1. orthorhombic MoW6 in Fmmm, (010) plane strained biaxially by +2%: DFT (PBE) volume 16.5 Å³/atom
2. trigonal MnCl2 in P-3m1, lattice fixed to that of NiCl2: MS2 calculated band gap 1.99 eV
3. cubic ZrCoPr2O6 in Fm-3m: DFT (PBE) density of states within about 0.2 eV of the Fermi level 1.675 states/eV per atom, spin polarisation near the Fermi level 99.00 %, largest spin moment on one atom 2.271 μB
4. monoclinic WTaCSi in C2/m, (001) plane strained biaxially by -1.2%: MACE-MPA-0 (machine-learned potential) energy relative to the unstrained cell 4.980 meV/atom, mean in-plane stress, positive in tension -5.211 GPa
5. monoclinic SnMo2TiS8 in C2/m: DFT (PBEsol) lowest optical phonon at the zone centre (negative if imaginary) -48.15 cm⁻¹
6. cubic InF3 in Pm-3m, (110) plane strained biaxially by -1%: DFT-LDA electron effective mass 0.41 m_e
7. BaTiO3 in C2221, +1.5% uniaxial strain along [001]: WC hole mass (harmonic mean over directions) 1.802 m_e
8. Sr2TiSnO6 in Fm-3m: DFT (PBE) (remark: doubtful) hole mass (harmonic mean over directions) 1.095 m_e